* reaction IrO(MeCp)* → IrO* + (MeCp)* on Ir(111): rev-vdW-DF2 (remark: this method puts whole depositions too far uphill) ΔEr (each adsorbed species calculated separately) -0.58 eV
* Nb(110) with 0.8 Br/nm² on the terrace, etch step *Nb + *Br → NbBr(g) (the Nb is an adatom, and takes Br from the terrace), cell area 1.23 nm²: r2SCAN+rVV10 (remark: not checked against measurements) reaction energy with the adsorbed products as the final state 0.20 eV
* otherwise H-covered Si(001)-2×1, calculated in a cell of four dimers, reaction Cl* + H* → HCl(g) (recombinative desorption) at the two atoms of one dimer (Si-Cl and Si-H), 1.18 nm² cell: r2SCAN+rVV10 (remark: not checked against measurements) ΔE_rxn (separated products) 3.07 eV
* SiHF2(ads) → SiHF(ads) + F(ads) on Si-terminated PtSi(011) (axes b < a < c): optB88-vdW//rev-vdW-DF2 (remark: not checked against measurements) ΔEr (each adsorbed species calculated separately) -0.15 eV
* the reaction SiI* → I* + Si* on Si-terminated hexagonal MoSi2(10-11): optB88-vdW//rev-vdW-DF2 (remark: not checked against measurements; the surface itself rearranges) ΔEr (each adsorbed species calculated separately) -0.33 eV
* bare (111) face of copper, reaction HfCp(NMe2)3 → C11H22HfN3* + H* (by C-H scission; HfCp(NMe2)3 = (cyclopentadienyl)tris(dimethylamido)hafnium) at a full inhibitor layer of acetic acid (bound by AcOH → C2H3O2* + ½ H2; 6.7 per nm²), less one molecule per cell,, supercell area of 1.48 nm²: rev-vdW-DF2//r2SCAN+rVV10 (remark: not checked against measurements; a product has no bond to the surface, and might desorb) ΔE, separated reactants → adsorbed products 0.37 eV
* SiI(CH3)3(a) → SiI(CH3)2(a) + CH3(a) on the molybdenum (110) surface: r2SCAN+rVV10//rev-vdW-DF2 (remark: not checked against measurements) ΔEr (each adsorbed species calculated separately) 0.73 eV
* CH3CH2CH2* dissociation to CH3CH2CH* + H* over the Ru/Si-terminated CsCl-type RuSi(110) slab: rev-vdW-DF2 (remark: not checked against measurements) ΔEr (each adsorbed species calculated separately) 0.39 eV